Mg3ZnS3Te [Pm]; PET-MAD-S 1.6 (machine-learned potential); G_Hill: 19.06 GPa; E_VRH: 51.21 GPa; maximum zone-centre vibrational frequency of the computational cell: 336.8 cm^-1; Hill-averaged Poisson ratio: 0.344; polycrystalline longitudinal sound velocity: 5.078 km/s; transverse elastic wave velocity in the polycrystal: 2.478 km/s
Hf₂PdSi₂ [C2/m]; PET-OMat-S (machine-learned potential); G_Hill: 70.21 GPa; E_VRH: 183.7 GPa; Hill-averaged Poisson ratio: 0.308; polycrystalline longitudinal sound velocity: 4.959 km/s; transverse elastic wave velocity in the polycrystal: 2.611 km/s; elastic-constant Debye temperature TD: 339.7 K
Ca3Cu4Ga4 [I-43m]; MACE-MPA-0 (machine-learned potential); G_Hill: 24.77 GPa; E_VRH: 65.37 GPa; second-order elastic constant C11: 95.22 GPa; second-order elastic constant C12: 43.08 GPa; second-order elastic constant C44: 23.93 GPa; Hill-averaged Poisson ratio: 0.320
TaNbW2 [P4/mmm]; PET-OMAD-S (machine-learned potential); G_Hill: 60.71 GPa; E_VRH: 167.1 GPa; second-order elastic constant C11: 306.8 GPa; second-order elastic constant C12: 183.6 GPa; second-order elastic constant C13: 183.4 GPa; second-order elastic constant C33: 307.9 GPa
Y₃LuS₄Te₂ [C2]; PET-OMat-S (machine-learned potential); G_Hill: 22.77 GPa; E_VRH: 58.73 GPa; maximum zone-centre vibrational frequency of the computational cell: 310.5 cm^-1; ΔH_mix relative to Lu₂S₂Te (Immm) and Y₂S₂Te (Immm): 1.157 meV/atom; Hill-averaged Poisson ratio: 0.289; polycrystalline longitudinal sound velocity: 4.099 km/s
Cu2TeBr6 [R-3]; rVV10; G_Hill: 8.04 GPa; E_VRH: 21.30 GPa; second-order elastic constant C11: 41.17 GPa; second-order elastic constant C12: 18.68 GPa; second-order elastic constant C13: 11.30 GPa
Al₂Ge₂O₇ [P2₁/c]; MACE-MPA-0 (machine-learned potential); G_Hill: 61.92 GPa; E_VRH: 157.0 GPa; Hill-averaged Poisson ratio: 0.268; polycrystalline longitudinal sound velocity: 6.991 km/s; transverse elastic wave velocity in the polycrystal: 3.937 km/s; elastic-constant Debye temperature TD: 573.4 K
LaMnSbO₆ [P312]; SevenNet-l3i5 (machine-learned potential); G_Hill: 49.08 GPa; E_VRH: 130.8 GPa; second-order elastic constant C11: 228.9 GPa; second-order elastic constant C12: 116.2 GPa; second-order elastic constant C13: 86.99 GPa; second-order elastic constant C33: 162.2 GPa
Mg₂Ge₃O₈ [P6₃mc]; SevenNet-l3i5 (machine-learned potential); G_Hill: 69.00 GPa; E_VRH: 178.8 GPa; second-order elastic constant C11: 301.9 GPa; second-order elastic constant C12: 123.1 GPa; second-order elastic constant C13: 80.19 GPa; second-order elastic constant C33: 191.8 GPa
PtCo₃ [Fmmm]; EAM (force field); G_Hill: 54.17 GPa; E_VRH: 148.8 GPa; second-order elastic constant C11: 232.8 GPa; second-order elastic constant C12: 175.0 GPa; second-order elastic constant C13: 179.3 GPa; second-order elastic constant C33: 226.1 GPa
InAl4As2Sb3 [R3m]; DFT-PBEsol; G_Hill: 28.26 GPa; E_VRH: 72.54 GPa; second-order elastic constant C11: 96.29 GPa; second-order elastic constant C12: 37.50 GPa; second-order elastic constant C13: 31.16 GPa
Sb2Se2Te [C2/m]; rev-vdW-DF2; G_Hill: 23.29 GPa; E_VRH: 57.80 GPa; Hill-averaged Poisson ratio: 0.241
Ca₈Mg₅Zn [Cmmm]; MACE-MPA-0 (machine-learned potential); G_Hill: 12.69 GPa; E_VRH: 32.00 GPa; maximum zone-centre vibrational frequency of the computational cell: 204.2 cm^-1; ΔH_mix relative to Ca₄Mg₃ (I4/mmm) and Ca₄Zn₃ (I4/mmm): 1.259 meV/atom; Hill-averaged Poisson ratio: 0.261; polycrystalline longitudinal sound velocity: 4.577 km/s
ZrTiNi2Ge2 [P-4m2]; DFT-r2SCAN; G_Hill: 90.04 GPa; E_VRH: 225.8 GPa; ΔH_mix relative to TiNiGe (F4̄3m) and ZrNiGe (F4̄3m): 20.88 meV/atom; Hill-averaged Poisson ratio: 0.254; polycrystalline longitudinal sound velocity: 6.231 km/s; transverse elastic wave velocity in the polycrystal: 3.577 km/s
VWAsP [Pmn21]; SevenNet-0 (machine-learned potential); G_Hill: 44.50 GPa; E_VRH: 121.5 GPa; Hill-averaged Poisson ratio: 0.366; polycrystalline longitudinal sound velocity: 4.776 km/s; transverse elastic wave velocity in the polycrystal: 2.198 km/s; elastic-constant Debye temperature TD: 296.6 K
Sn₂Zr₃Se₈ [C2/m]; DFT-PBEsol; G_Hill: 15.84 GPa; E_VRH: 42.31 GPa; Hill-averaged Poisson ratio: 0.336; polycrystalline longitudinal sound velocity: 3.440 km/s; transverse elastic wave velocity in the polycrystal: 1.710 km/s
Nb₂W₂CN₃ [P3m1]; PET-OMat-S (machine-learned potential); G_Hill: 207.9 GPa; E_VRH: 517.8 GPa; second-order elastic constant C11: 616.6 GPa; second-order elastic constant C12: 201.2 GPa; second-order elastic constant C13: 175.9 GPa; second-order elastic constant C33: 715.7 GPa
Sr6As3P [Cm]; PET-OMAD-S (machine-learned potential); G_Hill: 15.99 GPa; E_VRH: 41.45 GPa; maximum zone-centre vibrational frequency of the computational cell: 215.6 cm^-1; ΔH_mix relative to Sr₃P₂ (P3̄m1) and Sr₃As₂ (P3̄m1): 1.702 meV/atom; Hill-averaged Poisson ratio: 0.296; polycrystalline longitudinal sound velocity: 3.636 km/s
Hf₄GaSi [I422]; PET-MAD-S 1.6 (machine-learned potential); G_Hill: 77.35 GPa; E_VRH: 189.0 GPa; second-order elastic constant C11: 209.5 GPa; second-order elastic constant C12: 78.78 GPa; second-order elastic constant C13: 63.81 GPa; second-order elastic constant C33: 189.4 GPa
HfSnS₃Se [Imm2]; DFT-PBEsol; G_Hill: 22.80 GPa; E_VRH: 57.03 GPa; Hill-averaged Poisson ratio: 0.251; polycrystalline longitudinal sound velocity: 3.526 km/s; transverse elastic wave velocity in the polycrystal: 2.034 km/s; elastic-constant Debye temperature TD: 234.0 K
Ca₂HFBr₂ [P4̄m2]; optB88-vdW; G_Hill: 20.41 GPa; E_VRH: 49.99 GPa; second-order elastic constant C11: 90.13 GPa; second-order elastic constant C12: 18.94 GPa; second-order elastic constant C13: 22.82 GPa; second-order elastic constant C33: 23.56 GPa
Hf5RuZn4 [P4/mmm]; DFT-PBEsol; G_Hill: 56.50 GPa; E_VRH: 149.4 GPa; second-order elastic constant C11: 188.4 GPa; second-order elastic constant C12: 121.0 GPa; second-order elastic constant C13: 117.7 GPa
Ti₄Ru₅Si [P4/mmm]; PET-OMAD-S (machine-learned potential); G_Hill: 114.8 GPa; E_VRH: 293.4 GPa; second-order elastic constant C11: 417.4 GPa; second-order elastic constant C12: 118.6 GPa; second-order elastic constant C13: 121.6 GPa; second-order elastic constant C33: 420.1 GPa
Ga2S3 [I41md]; DFT-r2SCAN; G_Hill: 21.84 GPa; E_VRH: 53.95 GPa; second-order elastic constant C11: 85.85 GPa; second-order elastic constant C12: 13.67 GPa; second-order elastic constant C13: 13.02 GPa; second-order elastic constant C33: 58.97 GPa